VTaC2 in P4/mmm
functional: GGA-PBE
formation energy per atom: -0.52 eV atom⁻¹

NbW₂MoSe₈ in No. 25, neutral Se-site vacancy (next to 2 Mo and 1 W), 24-atom cell
functional: rev-vdW-DF2
mean radial displacement of the defect's first coordination shell (positive outward): -0.036 Å
largest displacement of a host atom: 0.060 Å

lead bromide in No. 64, 2D slab, 2 layers
functional: rev-vdW-DF2
ionization potential: 7.08 eV

(11-20)-oriented InAlNSb surface in No. 160, 7.9 Å film
functional: GGA-PBE
mean nearest-neighbor separation: 2.126 Å
vertical distance between the film's topmost and bottommost nuclei: 7.357 Å
minimum distance between any two atoms: 1.810 Å

ordered ZnSe₀.₂₅Te₀.₁₂₅S₀.₆₂₅ in No. 6
functional: GGA-PBE
average distance from Te to its 4 nearest neighbors: 2.581 Å
average distance from S to its 4 nearest neighbors: 2.387 Å

Ta₂Se in No. 129, Hf substitutional on Ta (8-fold site), 1 in 16
functional: r²SCAN+D3(BJ)
electronic density of states near the Fermi level (within about 0.4 eV): 0.452 states/eV per atom

Sc2InAl2N5 in C2/m, (100) surface, 17.6 Å film
functional: DFT-LDA
remark: doubtful: it includes the strain energy of another functional's geometry
surface formation energy: 3.07 J/m²

(110)-oriented zinc blende indium phosphide surface in No. 216, 22.9 Å film
functional: PET-OMAD-S (machine-learned potential)
surface formation energy: 0.70 J/m²
experimental value: surface energy = 0.86 J/m² ((110) face, fracture surface energy)

diamond cubic silicon, substitutional B atom, 1 in 32
functional: SevenNet-l3i5 (machine-learned potential)
ΔE_sub: 0.17 eV

(11-20)-oriented AlBN₂ surface in No. 160, 5.7 Å film
functional: GGA-PBEsol
surface formation energy: 0.97 J/m²

KO₃Cl phase II in No. 160, neutral O-site vacancy, 45-atom cell, from the pure elements
functional: SevenNet-0+D3(BJ) (machine-learned potential)
ΔEf: 0.90 eV

o-hafnium oxide in No. 29, neutral O-site vacancy (3-fold site), 24-atom cell, Hf-rich
functional: r2SCAN meta-GGA
remark: doubtful: it includes the strain energy of another functional's geometry
ΔEf: 1.17 eV